| compound | symmetry | case | functional | result |
|---|---|---|---|---|
| BiPd8Sn2 | C2/m | +1.6% [100] uniaxial strain | HSE06 | calculated bandgap 0.00 eV |
| scheelite gadolinium niobate | - | (001) in-plane biaxial strain of +2.4% | v2-sregTM | total magnetic moment per atom 1.17 μ_B/atom |
| Ag2MgSe3SiTe | Cm | - | PET-OMat-S (machine-learned potential) | incompressibility 45 GPa |
| KLaO6Ti2 | Amm2 | - | PBEsol | calculated bandgap 1.82 eV |